HfBe2 (P6/mmm): calculated and measured properties

Density
- calculated, DFT (PBEsol): 8.48 g/cm³
- calculated, r2SCAN+rVV10: 8.37 g/cm³
- calculated, DFT (r2SCAN): 8.33 g/cm³
- calculated, DFT (PBE): 8.29 g/cm³
- lab: 8.322 g/cm³ (X-ray density)

Lattice constant c
- calculated, DFT (r2SCAN): 3.168 Å
- lab: 3.163 Å (AlB2 type, X-ray diffraction)

Lattice constant a
- calculated, DFT (r2SCAN): 3.778 Å
- lab: 3.787 Å (AlB2 type)
- lab: 3.788 Å (AlB2 type)
- lab: 3.783 Å (AlB2 type, X-ray diffraction)